We ran RPBE//rev-vdW-DF2 on the reaction dmbd* → CH3C(CH)C(CH2)CH3* + H* on Ru(10-15) (dmbd: 2,3-dimethylbutadiene) (remark: not checked against measurements) and found that its ΔE of reaction with adsorbates at infinite separation is 0.52 eV. We ran optB88-vdW//rev-vdW-DF2 on the reaction H2* + Br* → HBr* + H* on Si-terminated TiSi(210) (axes b < c < a) (remark: not checked against measurements) and found that its ΔE of reaction with adsorbates at infinite separation is 1.24 eV. When the reaction C6H6* → CHCHCHCHCHCH* on Mo(110) is calculated with r2SCAN+rVV10//rev-vdW-DF2 (remark: not checked against measurements), the ΔE of reaction with adsorbates at infinite separation is -0.33 eV. When the reaction MoO2Cl2 → MoO2Cl* + Cl* at a full inhibitor layer of 3-hexyne (bound by hexyne → C6H9* + ½ H2; 2.7 per nm²), less one molecule per cell, on clean (111) facet of Cu (1.48 nm² cell) is calculated with optB88-vdW//r2SCAN+rVV10 (remark: not checked against measurements; the inhibitors move aside, over an unknown barrier), the energy change of reaction from isolated reactants to adsorbed products is -1.67 eV. When the reaction [I]* + Hf(NMe2)4 → NMe2* + [I]Hf(NMe2)3 (Hf(NMe2)4 = tetrakis(dimethylamido)hafnium) at a full inhibitor layer of iodoethane (bound by EtI → C2H5* + I*; 1.7 per nm²) on a-HfO₂ with a surface OH coverage of 6.7 per nm² (1.19 nm² cell) is calculated with optB88-vdW//r2SCAN+rVV10 (remark: not checked against measurements; one patch of a glass that a learned potential made; other bonds change too), the overall reaction energy, separated reactants to separated products is -0.84 eV. We ran r2SCAN+rVV10//rev-vdW-DF2 on HCOOH* → CHOH* + O* on Ni(111) (remark: not checked against measurements) and found that its ΔE of reaction with adsorbates at infinite separation is 0.02 eV. When the Ti(C₂H₄)Cl₃* → TiCl₃* + C₂H₄* step on the Al-terminated (110) facet of γ-TiAl is calculated with r2SCAN+rVV10//rev-vdW-DF2 (remark: this method puts whole depositions too far uphill; the energy of spin polarization is rev-vdW-DF2's; the slab's lower magnetic state isn't used), the ΔE of reaction with adsorbates at infinite separation is 0.56 eV. When the reaction ring-C6* → chain-C6* on Al/Ir-terminated IrAl(110) (chain-C6: a chain of bare carbon atoms, ring-C6: a ring of bare carbon atoms) is calculated with r2SCAN+rVV10//rev-vdW-DF2 (remark: not checked against measurements), the ΔE of reaction with adsorbates at infinite separation is -1.05 eV. When the etch step (*Ge)2(*GeCl)GeCl + Cl(g) → (*Ge)2GeCl2 + *GeCl• (Cl• breaking the Ge-Ge dimer bond) on Cl-terminated Ge(100)-(2×1), one Cl per dimer atom (1.28 nm² cell) is calculated with RPBE//r2SCAN+rVV10 (remark: not checked against measurements; without the halogen atom's spin-orbit coupling), the energy change from the separated reactants to the product is -0.96 eV. When the reaction cyclo[CCH2CH2CHCHCH2CHCH]* → cyclo[CCCH2CH2CHCHCH2CH]* + H* on Rh(211) is calculated with RPBE//rev-vdW-DF2 (remark: not checked against measurements), the ΔE of reaction with adsorbates at infinite separation is 0.06 eV. We ran HSE06-D3(BJ)//r2SCAN+rVV10 on the reaction MoCl5 → MoCl4* + Cl* at a full inhibitor layer of acetic acid (bound by AcOH + OH* → C2H3O2* + H2O; 4.5 per nm²), less one molecule per cell, on hydroxylated monoclinic ZrO2(-111), with 4.5 bridging OH per nm² (1.33 nm² cell) (remark: not checked against measurements) and found that its energy change of reaction from isolated reactants to adsorbed products is -1.02 eV. We ran RPBE//rev-vdW-DF2 on the reaction SiCl2* → SiCl* + Cl* on Ni/Si-terminated NiSi(111) (remark: not checked against measurements) and found that its ΔE of reaction with adsorbates at infinite separation is -0.78 eV. When the reaction O-H* + Zr(NEtMe)4 → O-Zr(NEtMe)3* + HNEtMe (first ligand exchange) on α-cristobalite SiO₂(101) surface with a single-silanol density of 4.9 nm⁻² (1.63 nm² cell) is calculated with RPBE//r2SCAN+rVV10 (remark: not checked against measurements; other bonds change too), the reaction energy ΔE, separated reactants → separated products is -1.62 eV, the E(adsorbed products) − E(separated reactants), before desorption is -0.89 eV and the ΔE_des of the gaseous product is -0.73 eV. We ran RPBE//rev-vdW-DF2 on the reaction C2H5* + O* → C2H4* + OH* on W(110) (remark: not checked against measurements) and found that its ΔE of reaction with adsorbates at infinite separation is 0.74 eV. We ran r2SCAN+rVV10//rev-vdW-DF2 on CNH* dissociation into NH* and C* on the Si-terminated CoSi₂(111) surface (remark: not checked against measurements; the surface itself rearranges) and found that its ΔE of reaction with adsorbates at infinite separation is 1.14 eV. When the reaction Si-C + HF → Si-F + H-C of one molecule with one Si-C bond in amorphous silicon oxycarbide with 9% C and no H (modelled as Si42C10O64) (at one 2.05 Å bond picked for a low transition state, with the attacked Si bonded to 2 O and 2 C, and the leaving C to 4 Si at angles of 100°, 101° and 113° to the bond) is calculated with PBE0-D3(BJ) on r2SCAN+rVV10 geometries (remark: the same calculation in r2SCAN+rVV10 missed its lab check on reaction energies; the glass is a bond-switching model), the ΔrE relative to the infinitely separated molecule and glass, negative if exoergic is -1.29 eV. We ran r2SCAN+rVV10//rev-vdW-DF2 on CHNH* dissociation to HCN* + H* over the Ru/Si-terminated CsCl-type RuSi(110) slab (remark: not checked against measurements) and found that its ΔE of reaction with adsorbates at infinite separation is 0.58 eV. We ran rev-vdW-DF2 on the surface reaction TiCpCl3(ads) + AlCl₃(ads) → TiCpCl2(ads) + AlCl₄(ads) on Al-terminated Al₃Ti(110) (remark: this method puts whole depositions too far uphill) and found that its ΔE of reaction with adsorbates at infinite separation is -0.55 eV. When the reaction W(C6H6)2* → W(cyclo[CCHCHCHCHCH])(C6H6)* + H* on Si-terminated tetragonal WSi2(112) is calculated with r2SCAN+rVV10//rev-vdW-DF2 (remark: this method puts whole depositions too far uphill), the ΔE of reaction with adsorbates at infinite separation is -2.36 eV. When the step SiH₄* + I* → SiH₃* + HI* on NbSi₂(101̄2) with Si termination is calculated with RPBE//rev-vdW-DF2 (remark: not checked against measurements), the ΔE of reaction with adsorbates at infinite separation is 1.13 eV. We ran HSE06-D3(BJ)//r2SCAN+rVV10 on the reaction Br* + H* → HBr(g) (recombinative desorption) at two neighbouring rebonded atoms at a step's foot (Si-Br and Ge-H) on stepped Si(001)-(2×1) with rebonded SB steps, Cl-terminated except at the reaction site (4.73 nm² cell) (remark: not checked against measurements) and found that its energy of reaction to the separated products is 2.94 eV, its reaction energy to the adsorbed products, before desorption is 2.26 eV and its ΔE_des of the gaseous product is 0.69 eV. When the reaction O-H* + MoCl5 → O-MoCl4* + HCl at a full inhibitor layer of 1-octanethiol (bound by OctSH + OH* → C8H17S* + H2O; 4.5 per nm²), less one molecule per cell, on a-Al₂O₃ with a surface OH coverage of 7.2 per nm² (1.11 nm² cell) is calculated with HSE06-D3(BJ)//r2SCAN+rVV10 (remark: not checked against measurements; one patch of a glass that a learned potential made; the slab has a lower form), the overall reaction energy, separated reactants to separated products is 0.44 eV. We ran rev-vdW-DF2 on the elementary step SiHBr₂* + * → SiBr₂* + H* on C54-TiSi₂(111) with Si termination (remark: not checked against measurements) and found that its ΔE of reaction with adsorbates at infinite separation is -0.11 eV. When NH* dissociation to H* and N* on the Si/Ti-terminated Ti₅Si₃(0001) surface is calculated with r2SCAN+rVV10//rev-vdW-DF2 (remark: not checked against measurements; run without spin, with rev-vdW-DF2's change with spin added; the program warned about an electronic state), the ΔE of reaction with adsorbates at infinite separation is -1.29 eV.